{"compound": "orthorhombic Co2Fe3MnNi10", "space_group": "Pmm2", "system": "far pair", "method": "MEAM (force field)", "remark": "doubtful: the cells may differ in a second way, such as a distortion that only some of them made, so their differences needn't come from the stated change", "pair interaction energy E_int (negative values indicate attraction) [eV]": 0.005}
{"compound": "monoclinic AsSn3Te7Zr", "space_group": "Cm", "system": "close pair", "method": "PET-OMat-S (machine-learned potential)", "remark": "doubtful: the cells may differ in a second way, such as a distortion that only some of them made, so their differences needn't come from the stated change", "pair interaction energy E_int (negative values indicate attraction) [eV]": -1.864}